Computed values

Crystal; Space group; lab value; Functional; Shear modulus [GPa]; Young's modulus [GPa]; Poisson ratio; Density [g/cm³]; Hydrostatic bulk modulus [GPa]; Universal anisotropy index
Sc2Ni3Al9; C2/c, No. 15; -; DFT (r2SCAN); 86.8; 210; 0.21; 4.07; 120; 0.04
Ca3CoAl4O10; Pca21, No. 29; -; r2SCAN+U; 57.3; 145; 0.26; 3.23; 100; 0.08
Cu4As; I4/m, No. 87; -; DFT (r2SCAN); 36.3; 100; 0.38; 8.73; 137; 0.62
Zr2GeSiS2; P-4m2, No. 115; -; DFT (r2SCAN); 90.2; 220; 0.22; 5.51; 131; 0.11
CuAu-type NaBi; -; density 6.65 g/cm³ (X-ray); r2SCAN+rVV10; 15.7; 40.9; 0.30; 6.95; 33.7; 0.84
TiPd2Pt; P4/mmm, No. 123; -; DFT (r2SCAN); 105; 271; 0.29; 12.7; 219; 0.37
DyIrIn; P-62m, No. 189; -; DFT (r2SCAN); 37.9; 103; 0.36; 12.3; 121; 0.27
CaFeC; P4/nmm, No. 129; -; r2SCAN+rVV10; 40.4; 100; 0.24; 3.73; 61.2; 2.3
Mn6Co5Ru; Immm, No. 71; -; DFT (r2SCAN); 104; 266; 0.28; 8.48; 201; 0.43
Pt3Cu3In2; Pmmm, No. 47; -; DFT (r2SCAN); 61.6; 165; 0.34; 13.9; 173; 0.41
LaScAg2; P4/mmm, No. 123; -; DFT (r2SCAN); 24.7; 66.1; 0.34; 7.12; 66.5; 0.61
LaZnAlGe2; P3m1, No. 156; -; DFT (r2SCAN); 36.0; 92.8; 0.29; 5.61; 73.3; 2.0